DFT results

| crystal | symmetry | theory | result |
|---|---|---|---|
| Na2BaTi2Si4O14 | Ima2 | r2SCAN meta-GGA | spontaneous polarisation 24.6 μC/cm²; switching barrier upper bound 19.0 meV/atom; polar well depth upper bound 19.0 meV/atom; ideal switching field upper bound 15.7 MV/cm; non-polar reference's energy above the crystal 19.0 meV/atom |
| Li(H₂SeO₃)(HSeO₃) (lithium trihydrogen selenite) | No. 7 | r2SCAN meta-GGA | rms displacement along one axis at 298 K (Li) 0.145 Å; rms displacement along one axis at 298 K (H) 0.161 Å; rms displacement along one axis at 298 K (Se) 0.105 Å; rms displacement along one axis at 298 K (O) 0.130 Å |